When a Ga atom (bonded to 4 O; 3.32 Å from the defect) at an O vacancy (charge 0; the missing O was bonded to 1 In and 3 Zn; nearest metals Zn at 1.6 Å, Zn at 1.8 Å, In at 1.9 Å, Zn at 2.5 Å and Ga at 3.3 Å) in amorphous form of InGaZnO<sub>4</sub> is calculated with r2SCAN (remark: not checked against measurements; a learned potential made the glass; with the core hole its sign may differ), the initial-state gallium 1s core-electron binding energy minus its mean value in the film without defects is -0.35 eV and the initial-state Ga 1s core-level shift (CLS) from the same atom's binding energy in the pristine structure is 0.01 eV.